anatase TiO2, magnesium on the titanium site, charge -1, spin 1/2, about C2v symmetry, nucleus: Ti with 6 O at 1.84 to 2.07 Å, 2.07 Å from the atom with the most spin, mean of 2 alike; HSE06 hybrid DFT (remark: this charge is never the stable one); principal value of A(⁴⁷Ti) with the smallest magnitude: 2.97 MHz; intermediate-magnitude principal value of the ⁴⁷Ti hyperfine tensor: 3.48 MHz; ⁴⁷Ti principal hyperfine coupling constant (largest in magnitude): 3.60 MHz; core-polarization contribution to the ⁴⁷Ti isotropic hyperfine coupling: -1.17 MHz